Simulation summary

melt-quenched amorphous Ge39Si17Se44 | r²SCAN+rVV10 (remark: a learned potential made the glass; this method failed its lab check; its conductivities tend to be low) | harmonic (Allen-Feldman) thermal conductivity at 100 K: 0.176 W/mK | harmonic (Allen-Feldman) thermal conductivity at 150 K: 0.191 W/mK | harmonic (Allen-Feldman) thermal conductivity at 200 K: 0.197 W/mK | harmonic (Allen-Feldman) thermal conductivity at 250 K: 0.201 W/mK | harmonic (Allen-Feldman) thermal conductivity at 400 K: 0.205 W/mK | harmonic (Allen-Feldman) thermal conductivity at 500 K: 0.206 W/mK
melt-quenched amorphous Si81N19 (ρ = 2.513 g/cm³) | r²SCAN+rVV10 (remark: a learned potential made the glass) | k_min(300 K) in the Cahill-Pohl model: 1.2 W/mK | κ_min (Cahill-Pohl, high-T limit): 1.5 W/mK | longitudinal sound velocity v_l: 8.13 km s⁻¹ | shear wave speed: 4.64 km s⁻¹
melt-quenched amorphous 57HfO2-24SiO2-19MgO (mol%) | r²SCAN+rVV10 (remark: a learned potential made the glass) | k_min(300 K) in the Cahill-Pohl model: 0.95 W/mK | κ_min (Cahill-Pohl, high-T limit): 1.1 W/mK | longitudinal sound velocity v_l: 4.98 km s⁻¹ | shear wave speed: 2.57 km s⁻¹
melt-quenched amorphous Hf12.5Al25O62.5, N-for-O substitution, average over sites | HSE06 (remark: this method missed its lab check; a learned potential made the glass; often inside a band) | vertical trap level above the valence band edge for q = 0 → +1: -0.14 eV | vertical charge transition level below the CBM, charge 0 to +1: 5.86 eV